Ti$_2$V$_{10}$Cr$_3$Mo in Pmmm, orthorhombic; LDA (remark: doubtful: it includes the strain energy of another functional's geometry); mixing enthalpy with respect to I4/mmm TiV$_5$Mo$_2$ and I4/mmm TiV$_5$Cr$_2$: 2.223 meV per atom